Simulation summary

We ran LDA on iron replacing nickel (4-fold site) in Ga4Ni3RhY2 in C222, #21 (1 in 9) and found that its DOS within ~0.4 eV of EF is 0.667 states/eV per atom, its electron spin polarization in an energy window around EF is -9.19 %, its net spin magnetic moment per cell is 2.146 μ_B and its largest single-site spin moment (m_max) is 2.233 μ_B.
When the SrHN(001) surface in Cmcm, #63 (16.3 Å film) is calculated with PBEsol, the IP is 2.66 eV.